HSE06 on r²SCAN geometries predicts that substitutional Cr on the Si site at the interstitial-type Frank partial dislocation in silicon (Si) in Fd3̄m (Burgers vector 1/3⟨111⟩, line along ⟨110⟩, fault plane (111), core structure: 5/7 ring, with every atom fourfold, one defect per 15.4 Å of line) (remark: the same calculation in r2SCAN missed its lab check) has a binding energy to the dislocation in charge state 0 (positive = attractive) of 1.72 eV and a binding energy to the dislocation in charge state -1 (positive = attractive) of 1.94 eV.
HSE06 on r²SCAN geometries gives interstitial lithium at an a-type threading edge dislocation (TED) in gallium nitride (GaN) in P6₃mc (Burgers vector 1/3⟨11-20⟩, line along [0001], glide plane (1-100), core structure: 8 ring, one defect per 10.4 Å of line) (remark: the same calculation in r2SCAN missed its lab check in Si; the clean core has a lower form, which was corrected for; the core shifts or is rebuilt, so it depends on the defects' spacing) a binding energy to the dislocation (positive = attractive) at a Fermi level 0.65 eV above the VBM of 2.18 eV and a binding energy to the dislocation (positive = attractive) at a Fermi level 2.84 eV above the VBM of 3.47 eV.
HSE06 on r²SCAN geometries predicts that titanium replacing silicon at the carbon core of the Lomer edge dislocation in silicon carbide (SiC) in F4̄3m (Burgers vector 1/2⟨110⟩, line along ⟨110⟩, glide plane (001), core structure: 5/7 ring, one defect per 12.3 Å of line) (remark: the same calculation in r2SCAN missed its lab check in Si; the crystal between the cell's cores is strongly sheared) has a binding energy to the dislocation (positive = attractive) at a Fermi level 0.34 eV above the VBM of 1.30 eV and a binding energy to the dislocation (positive = attractive) at a Fermi level 2.18 eV above the VBM of 1.30 eV.
HSE06 on r²SCAN geometries gives Cd substituting for Al at a c-type threading screw dislocation (TSD) in aluminum nitride (AlN) in P6₃mc (Burgers vector [0001], line along [0001], lowest core structure found, one defect per 10.0 Å of line) (remark: the same calculation in r2SCAN missed its lab check in Si) a binding energy to the dislocation in charge state -1 (positive = attractive) of 2.78 eV and a binding energy to the dislocation in charge state 0 (positive = attractive) of 3.83 eV.
HSE06 on r²SCAN geometries predicts that Si substituting for P at the Al core of a 30° Shockley partial in aluminum phosphide (AlP) in F4̄3m (Burgers vector 1/6⟨112⟩, line along ⟨110⟩, glide plane (111), core structure: glide set, with its core atoms paired along the line, one defect per 15.5 Å of line) (remark: the same calculation in r2SCAN missed its lab check in Si; includes the potential of a charged line, which depends on the cell) has a binding energy of the defect to the dislocation, positive for attraction, Fermi level 55% of the way from VBM to CBM, charge state +1 at the core vs -1 in the bulk of 0.96 eV, a binding energy to the dislocation in charge state +1 (positive = attractive) of 2.59 eV and a binding energy to the dislocation in charge state -1 (positive = attractive) of 0.18 eV.
dielectric-dependent r²SCAN hybrid on r²SCAN geometries gives As on Al's site at the Al core of the perfect 60° dislocation in AlAs in F-43m (Burgers vector 1/2⟨110⟩, line along ⟨110⟩, glide plane (111), core structure: glide set, with a 5/7 ring and a single period, one defect per 16.1 Å of line) (remark: the same calculation in r2SCAN missed its lab check in Si) a segregation energy from the bulk (charge state +1) to the dislocation core (charge state 0), Fermi level at mid-gap, sign chosen so that positive means attraction of 3.11 eV.
HSE06 on r²SCAN geometries gives O_C at a 60-degree perfect dislocation in carbon (C) in Fd3̄m (Burgers vector 1/2⟨110⟩, line along ⟨110⟩, glide plane (111), core structure: glide set, with a 5/7 ring and its core atoms paired along the line, one defect per 10.1 Å of line) (remark: the same calculation in r2SCAN missed its lab check in Si) a binding energy to the dislocation in charge state 0 (positive = attractive) of 4.63 eV, a binding energy to the dislocation in charge state +1 (positive = attractive) of 3.97 eV and a binding energy to the dislocation in charge state -1 (positive = attractive) of 5.33 eV.
DFT (PBEsol) predicts that H_i at the ⟨100⟩ edge dislocation in molybdenum (Mo) in Im3̄m (Burgers vector ⟨100⟩, line along ⟨011⟩, glide plane (011), one defect per 8.9 Å of line) (remark: the same calculation in r2SCAN missed its lab check in other metals) has a defect–dislocation interaction energy, with attraction counted as positive of 1.14 eV.
dielectric-dependent r²SCAN hybrid on r²SCAN geometries predicts that interstitial copper at the 90° Shockley partial with an gallium core in gallium antimonide (GaSb) in F4̄3m (Burgers vector 1/6⟨112⟩, line along ⟨110⟩, glide plane (111), core structure: glide set, with the double-period reconstruction, one defect per 17.3 Å of line) (remark: the same calculation in r2SCAN missed its lab check in Si; includes the potential of a charged line, which depends on the cell; an electronic state is unsure) has a binding energy to the dislocation in charge state +1 (positive = attractive) of 0.74 eV.
HSE06 on r²SCAN geometries gives P-site Si in the core of the 90° P-core Shockley partial in gallium phosphide (GaP) in F4̄3m (Burgers vector 1/6⟨112⟩, line along ⟨110⟩, glide plane (111), core structure: glide set, with the double-period reconstruction, one defect per 15.4 Å of line) (remark: the same calculation in r2SCAN missed its lab check in Si; includes the potential of a charged line, which depends on the cell) a binding energy to the dislocation in charge state -1 (positive = attractive) of 1.26 eV.
dielectric-dependent r²SCAN hybrid on r²SCAN geometries gives Au_Ga at the Ga core of the vacancy-type Frank partial dislocation in gallium arsenide (GaAs) in F4̄3m (Burgers vector 1/3⟨111⟩, line along ⟨110⟩, fault plane (111), lowest core structure found, one defect per 16.0 Å of line) (remark: the same calculation in r2SCAN missed its lab check in Si) a segregation energy from the bulk (charge state -1) to the dislocation core (charge state 0), Fermi level at mid-gap, sign chosen so that positive means attraction of 1.79 eV.
HSE06 on r²SCAN geometries gives the Se vacancy at the Zn core of the 30° Shockley partial in ZnSe in F-43m (Burgers vector 1/6⟨112⟩, line along ⟨110⟩, glide plane (111), core structure: glide set, unreconstructed, one defect per 16.0 Å of line) (remark: the same calculation in r2SCAN missed its lab check in Si) a segregation energy from the bulk (charge state +2) to the dislocation core (charge state 0), Fermi level at mid-gap, sign chosen so that positive means attraction of 0.45 eV, a binding energy to the dislocation in charge state +2 (positive = attractive) of -0.48 eV and a binding energy to the dislocation in charge state 0 (positive = attractive) of 0.82 eV.
HSE06 on r²SCAN geometries gives Mn dopant on the Ge lattice site at the Shockley partial with 90° between its line and Burgers vector in germanium (Ge) in Fd3̄m (Burgers vector 1/6⟨112⟩, line along ⟨110⟩, glide plane (111), core structure: glide set, with the double-period reconstruction, one defect per 16.1 Å of line) (remark: the same calculation in r2SCAN missed its lab check in Si; an electronic state is unsure) a binding energy to the dislocation (positive = attractive) at a Fermi level 0.04 eV above the VBM of 0.96 eV and a binding energy to the dislocation (positive = attractive) at a Fermi level 0.61 eV above the VBM of 0.81 eV.
dielectric-dependent r²SCAN hybrid on r²SCAN geometries predicts that S on P's site at the In core of the 90° Shockley partial in InP in F-43m (Burgers vector 1/6⟨112⟩, line along ⟨110⟩, glide plane (111), core structure: glide set, with the double-period reconstruction, one defect per 16.7 Å of line) (remark: the same calculation in r2SCAN missed its lab check in Si; includes the potential of a charged line, which depends on the cell) has a binding energy to the dislocation in charge state +1 (positive = attractive) of 0.55 eV.
HSE06 on r²SCAN geometries predicts that Au on B's site at the B core of the 30° Shockley partial in BAs in F-43m (Burgers vector 1/6⟨112⟩, line along ⟨110⟩, glide plane (111), core structure: glide set, with its core atoms paired along the line, one defect per 13.5 Å of line) (remark: the same calculation in r2SCAN missed its lab check in Si) has a binding energy to the dislocation (positive = attractive) at a Fermi level 0.12 eV above the VBM of 2.08 eV and a binding energy to the dislocation (positive = attractive) at a Fermi level 1.16 eV above the VBM of 1.62 eV.
HSE06 on r²SCAN geometries predicts that N on Te's site at the Te core of the 30° Shockley partial in CdTe in F-43m (Burgers vector 1/6⟨112⟩, line along ⟨110⟩, glide plane (111), lowest core structure found, one defect per 18.5 Å of line) (remark: the same calculation in r2SCAN missed its lab check in Si; includes the potential of a charged line, which depends on the cell) has a binding energy to the dislocation (positive = attractive) at a Fermi level 0.82 eV above the VBM of 0.56 eV and a binding energy to the dislocation (positive = attractive) at a Fermi level 1.46 eV above the VBM of -0.11 eV.
r²SCAN on PBEsol geometries predicts that Ir on Al's site at the 1/2⟨110⟩ 60° dislocation in Al in Fm-3m (Burgers vector 1/2⟨110⟩, line along ⟨110⟩, glide plane (111), one defect per 8.5 Å of line) (remark: this method missed its lab check) has a defect–dislocation interaction energy, with attraction counted as positive of 0.29 eV.
HSE06 on r²SCAN geometries predicts that S on Te's site at the Zn core of the 30° Shockley partial in ZnTe in F-43m (Burgers vector 1/6⟨112⟩, line along ⟨110⟩, glide plane (111), core structure: glide set, unreconstructed, one defect per 17.3 Å of line) (remark: the same calculation in r2SCAN missed its lab check in Si) has a binding energy to the dislocation in charge state 0 (positive = attractive) of 0.20 eV.
RPBE on PBEsol geometries gives vanadium replacing rhodium at the pure edge (1/2)⟨110⟩ dislocation in rhodium (Rh) in Fm3̄m (Burgers vector 1/2⟨110⟩, line along ⟨112⟩, glide plane (111), one defect per 9.3 Å of line) (remark: the same calculation in r2SCAN missed its lab check in other metals) a defect–dislocation interaction energy, with attraction counted as positive of 0.12 eV.
DFT (PBEsol) predicts that Y on Au's site at the 1/2⟨110⟩ 60° dislocation in Au in Fm-3m (Burgers vector 1/2⟨110⟩, line along ⟨110⟩, glide plane (111), one defect per 8.7 Å of line) (remark: the same calculation in r2SCAN missed its lab check in other metals) has a defect–dislocation interaction energy, with attraction counted as positive of 0.32 eV.